Computed values

According to PBE+D3(BJ), a free-standing 2D crystal of As2Se3 (P21/c, No. 14) (1L nanosheet) has a heat of formation of 0.05 eV per atom. At the PET-OMat-S (machine-learned potential) level, Ti2Mo2CN (I-4m2, No. 119) shows a heat of formation of -0.62 eV per atom. At the PBE+D3(BJ) level, the (110) surface of BeAlB (F-43m) (8.7 Å film) shows an average DOS within approximately ±0.2 eV of the Fermi level of 0.110 states/eV per atom. According to PBE0@PBE, a (11-20) slab of ordered In0.5Al0.5N (P3m1, No. 156) (8.2 Å thick film) has a conduction band minimum below the vacuum level of 3.61 eV. At the vdW-DF-cx level, a free-standing 2D crystal of Sc2Se2Te shows a VBM depth below vacuum of 5.67 eV. According to GFN1-xTB (tight binding), ordered Ge0.125Si0.875 (Pm, No. 6) has a volume per atom of 22.2 A^3/atom. According to PBE, a (10-10) slab of wurtzite GaN (P63mc, No. 186) (5.6 Å thick film) has a surface formation energy of 1.40 J/m². According to PBE+D3(BJ), ordered Zr0.5Ti0.5S1.5Se0.5 (P3m1, No. 156) has a unit-cell parameter a of 3.531 Å and a cell parameter along the c axis of 11.45 Å. At the r2SCAN+D3(BJ) level, InAl2As2Sb (Imm2, No. 44) shows a computed smallest valence-to-conduction band gap at the same k-point of 0.966 eV. According to Stillinger-Weber (force field), ordered Cd0.4Zn0.6S0.8Se0.2 (R3m, No. 160) has a lowest zone-center optical phonon frequency (negative if imaginary) of 50.00 cm^-1. At the HSE06@PBE level, the (100) surface of GeSi3 (Pmn21) (3.9 Å film, hydrogen-capped) shows a VBM depth below vacuum of 6.00 eV. According to PBEsol, the (11-20) surface of TaNbC2 (P-6m2) (7.6 Å film) has a workfunction of 3.88 eV. According to PBE, a neutral Al-site vacancy in RuAl intermetallic (R-3m, No. 166) (biaxial ε∥ = -1.5% on (111), 32 atoms/cell) has an average DOS within approximately ±0.4 eV of the Fermi level of 0.814 states/eV per atom. According to PBEsol+D3, a free-standing 2D crystal of copper tin oxide (CuSnO2) (P4mm, No. 99) (1L nanosheet) has a workfunction of 5.21 eV. According to MACE-MPA-0 (machine-learned potential), neutral interstitial H in hcp Al (48-atom supercell, elemental reference states) has an energy of formation of 0.59 eV. At the PBE level, the (110) surface of NiFe (P4/mmm) (5.1 Å film) shows an average DOS within approximately ±0.2 eV of the Fermi level of 1.208 states/eV per atom, a spin polarisation of the electronic states near the Fermi level of -67.76 % and a largest atomic spin magnetic moment of 3.031 Bohr magnetons.